Compound	Space group	System	Method	Remark	Result
amorphous InGaZnO4 quenched at 3 K/ps	-	O atom (bonded to 1 In and 2 Ga; 3.58 Å from the defect) at interstitial H (charge -1; as H on metal; nearest metals Ga at 1.7 Å, Zn at 1.9 Å, Ga at 2.4 Å, Ga at 2.6 Å and Ga at 3.2 Å)	HSE06 on r2SCAN geometries	such values missed their lab check; a learned potential made the glass; usually not the lowest form at this charge	¹⁷O NMR quadrupolar coupling parameter C_Q 6.12 MHz
gaseous TaCl4I⁺	-	doublet, cation of: tetrachloroiodotantalum	ωB97X-D3(BJ)	-	shortest center-to-ligand Ta-Cl distance 2.207 angstrom; maximum centre-to-ligand Ta–Cl distance 2.349 angstrom; Ta–I interatomic distance 2.742 angstrom; minimum Cl-Ta-Cl angle 96 degrees; largest chlorine–tantalum–chlorine bond angle 151 degrees; narrowest Cl–Ta–I angle 68 degrees
Al–I bond cleavage in Al(CH3CH(CH2)CH3)I2* yielding Al(CH3CH(CH2)CH3)I* and I* on the Al/Sc termination of Al3Sc(111)	-	-	rev-vdW-DF2	this method missed its lab check	barrier height from the adsorbed reactant to the transition state 0.09 eV; ETS relative to the gas-phase reactant -2.36 eV
Si	-	Co_Si defect, charge state +1	DFT-PBEsol	from a small supercell, whose images affect the defect strongly; sensitive to a small gap between the defect's levels	longitudinal force constant ΦL(Co–Si) for the 4 Si atoms nearest to Co 7.5 eV/Å²
first transition state in the aqueous cleavage of the Si-N bond of Si(NH2)2F-NHSiH3 (a cluster model of silicon nitride) by F⁻	-	3 further explicit waters, etchant at 1 mol/L, associative path; at this point: Si-O forms and H transfer	B3LYP-D4/C-PCM	-	Si–N distance to the leaving group 1.740 angstrom; imaginary-mode frequency νi (magnitude) 102 cm⁻¹; internuclear distance of the nascent Si–O bond 2.161 angstrom; ∠(incoming group···central atom–leaving group) 87 degrees
C11b-phase MoSi2 bicrystal boundary of symmetric tilt type, with grain boundary plane (105) and rotation axis [010]	-	-	RPBE	not checked against measurements	separation energy 2.84 J m⁻²
surface reaction AlH(CH3)2F* + TiF3* → Ti(CH3)F3* + AlH(CH3)F* on the Al-terminated γ-TiAl(110) surface	-	-	harmonic transition-state theory on optB88-vdW//rev-vdW-DF2	the same calculation in rev-vdW-DF2 missed its lab check on barriers; the barrier may be too low, as DFT didn't follow the whole path	log10 k_fwd (s⁻¹ per site, unit coverages) at 200 °C 5.5; log10 k_fwd (s⁻¹ per site, unit coverages) at 300 °C 6.4; log10 k_fwd (s⁻¹ per site, unit coverages) at 400 °C 7.0; log10 of the reverse reaction rate per site in s⁻¹ at unit coverages and 300 °C 2.7
the gas-phase dissociation HfMe(NMe2) → Hf(NMe2) + CH3	-	-	PBE0-D3(BJ)//ωB97X-D3(BJ)	not checked against measurements; the spin-orbit correction may lower a closed shell slightly too much	bond dissociation energy at 0 K 2.97 eV
adsorbate-free Ru(0001) surface	-	ordered monolayer of the carboxylic acid C3H6O2 (R-COOH → RCOO* + ½ H2, R = ethyl), packing density 3.97 molecules/nm², 1 per supercell	r2SCAN+rVV10 on rev-vdW-DF2 geometries	this kind of calculation missed its lab check; such changes were mostly too negative	work function difference (coated minus uncoated) -1.68 eV
beta-N4Si3	-	Ge_Si–V_Si, ground-state structure at each charge state q	DD-r2SCAN	not checked against measurements	(−/2−) defect level above the top of the valence band 2.27 eV; pressure coefficient of the (-1/-2) transition level relative to the valence band maximum 0 meV/GPa; d(EC − ET)/dp, -1/-2 level 14 meV/GPa
α-cristobalite SiO2(101) with 4.9 single silanols per nm²	-	surface O atom (bonded to H and Si, and to Hf of the adsorbate; donating an H bond to O; 0.1 Å below the adsorbate-free surface's top heavy atom) beside the adsorbed product of the step O-HfI3* + H2O → O-HfI2(OH)* + HI (earlier: HfI4 binds at O-H and loses I as HI), coverage 0.61 per nm²	PBEsol ΔSCF on r2SCAN+rVV10 geometries	its lab check passed, but had no case like this; the product may have lower forms	oxygen 1s ionisation energy referred to the adsorbate-free surface's vacuum level after calibration against a single measured line 539.26 eV; XPS chemical shift of O 1s from the substrate component 1.32 eV
a shorted capacitor of wurtzite AlN (0001) between O-ended IrO2(100) electrodes	-	8 cation planes thick, rutile IrO2 strained to fit the film, single domain	r2SCAN+rVV10	not checked against measurements	minimum principal strain of the electrode matched to the film (tensile positive) -2.4 %; maximum in-plane principal strain applied to the electrode to match the film (positive for tension) -0.4 %
otherwise hydrogen-terminated Ge(001) 2x1 surface	-	reaction AsH2C(CH3)3(g) → AsHC(CH3)3* + H* (dissociative adsorption) at the two atoms of one dimer (bare Ge and bare Ge), periodic surface cell, 2.56 nm²	transition-state theory on rev-vdW-DF2//r2SCAN+rVV10	r2SCAN+rVV10 missed its lab check on barriers	log10 of the rate constant in s⁻¹ from the adsorbed state at 300 °C 7.9; log10 of the rate constant in s⁻¹ from the adsorbed state at 400 °C 8.6; log10 of the rate constant in s⁻¹ from the adsorbed state at 500 °C 9.2
Cu	Fm-3m	substitutional Ti on the Cu site at the maximum of the generalized stacking fault energy (GSFE) curve for 1/6[11-2] slip on the (111) plane	PBEsol on r2SCAN geometries	not checked against measurements	E_seg at the site nearest the fault plane, negative for binding -0.039 eV
the reaction Mo(NH)Cl4* → MoCl4* + NH* on Mo/N-terminated β-Mo2N(001)	-	-	harmonic transition-state theory on RPBE//rev-vdW-DF2	-	200 °C forward rate constant, log10(k/s⁻¹) -1.7; 300 °C forward rate constant, log10(k/s⁻¹) 0.9; 400 °C forward rate constant, log10(k/s⁻¹) 2.8; log10 of the reverse reaction rate per site in s⁻¹ at unit coverages and 300 °C -1.9
dissociative electron capture by SiF3(O2CH) in the gas phase giving SiF3 + O2CH⁻	-	-	ωB97M-V//ωB97X-D3(BJ)	not checked against measurements	thermodynamic energy threshold E_thr at 0 K 2.01 eV